Computed values

* triclinic CrVMo2O6 in P1: r2SCAN+U largest atom-resolved magnetic moment 2.41 μB, μ$_{0M}$ 0.21 T, E(lowest non-FM order) − E(FM) -114 meV per magnetic atom
* CrICl in C2/c, No. 15: a study of an altermagnet's splitting in HSE06 (with r2SCAN+U's k-mesh correction) average altermagnetic spin splitting (HSE06) 0.025 eV
* Mo$_{2}$MnSi$_{2}$ in P4/mbm, No. 127: r²SCAN D$_{calc}$ 7.17 g/cm^3, atomisation energy per atom 5.14 eV/atom, total DOS at the Fermi energy 0.236 per eV per atom
* TlMgBr3 in Pnma: r2SCAN+rVV10 formation energy per atom -1.42 eV/atom
* Fe$_{2}$P$_{2}$O$_{7}$ in P-1, No. 2: r2SCAN+U largest atom-resolved magnetic moment 3.43 μB, μ$_{0M}$ 0.00 T, E(lowest non-FM order) − E(FM) -1 meV per magnetic atom
* monoclinic Ga$_{2}$S$_{3}$: r2SCAN+rVV10 formation energy per atom -0.81 eV/atom [expt.: formation enthalpy = -516.3 kJ/mol, or -1.07 eV/atom (298 K)]
* NiAsP in P21: r²SCAN D$_{calc}$ 6.19 g/cm^3, decomposition energy ΔE$_{d}$ (compound minus competing phases) 31 meV/atom, atomisation energy per atom 3.96 eV/atom, total DOS at the Fermi energy 0.13 per eV per atom
* Mn$_{4}$Bi$_{3}$Sb in P6$_{3}$/mmc, No. 194: r²SCAN calculated E$_{gap}$ 0.00 eV
* MnGeTe$_{3}$ in R-3, No. 148: r2SCAN+rVV10 formation energy per atom -0.27 eV/atom
* YCoGa$_{3}$Ge in I4mm, No. 107: r²SCAN modulus of elasticity in shear 56.7 GPa, E 142 GPa
* CaFeO3 in R-3c, double counting: following, kelvin: 600: PBEsol+DMFT at 600 K proportion of states on the magnetic ions at that gap's poorer edge 0.0 %
* KRhP in P4/nmm, No. 129: r²SCAN formation energy per atom -0.73 eV/atom